Computed values

## ordered Hf₀.₂Zr₀.₈C (I4/mmm), neutral carbon monovacancy (next to 4 Hf and 2 Zr), calculated in a cell of 50 atoms
PBEsol results
average DOS within approximately ±0.4 eV of the Fermi level: 0.162 states/eV per atom

## CV2 (P-3m1)
vdW-DF3-opt2 results
remark: doubtful: the average over energy may be far from the value at the Fermi level itself, and can even change the other way
average DOS within approximately ±0.4 eV of the Fermi level: 0.623 states/eV per atom

## Ba₂GaIr (R3m)
BLYP results
average DOS within approximately ±0.4 eV of the Fermi level: 0.840 states/eV per atom

## Hf3ZrRe8 (P3m1)
AM05 results
average DOS within approximately ±0.4 eV of the Fermi level: 0.881 states/eV per atom

## Al₅AsInN₅ (P3m1), silicon on the indium site, 1 in every 4 substituted
HSE06 results
average DOS within approximately ±0.4 eV of the Fermi level: 0.070 states/eV per atom

## Cu₄LaPt (F-43m), neutral lanthanum monovacancy, calculated in a cell of 24 atoms
HISS results
average DOS within approximately ±0.4 eV of the Fermi level: 0.322 states/eV per atom

## Co₄Mn₃Pt (P-4m2), iron on the cobalt site (site 2 of 3), 1 in every 16 substituted
PBEsol results
remark: doubtful
average DOS within approximately ±0.4 eV of the Fermi level: 1.104 states/eV per atom
DOS spin polarization near E_F: -30.07 %
total spin magnetic moment of the cell: 9.347 Bohr magnetons
largest on-site spin moment: 2.892 Bohr magnetons

## A15 IrMo₃, palladium on the molybdenum site, 1 in every 24 substituted
PBEsol results
average DOS within approximately ±0.4 eV of the Fermi level: 0.946 states/eV per atom